Compound & Symmetry & System & Functional & Surface energy σ [J m-2] \\
\hline
BiScO4 & P21212, #18 & (010)-oriented surface & r²SCAN & 1.13 \\